Simulation summary

[LDA] (101) SrRhGa surface in #129, 3.7 Å thick layer (remark: doubtful: it includes the strain energy of another functional's geometry): E_surf = 1.16 J/m^2
[PBEsol] ScHf4Zn5 in #123: bulk modulus K = 117 GPa
[HSE06] HfTi3VN5 in Cm, neutral Ti vacancy (site 3 of 3), 30-atom cell (remark: doubtful: the cells may be in different spin or electronic states, so their differences needn't come from the stated change): density of states within about 0.4 eV of the Fermi energy = 0.134 states/eV per atom, net spin magnetic moment per cell = 3.119 μB
[PBEsol] (101) Mn2GeSe4 surface in #121, 10.1 Å thick layer (remark: not the ground state): electron affinity χ = 5.14 eV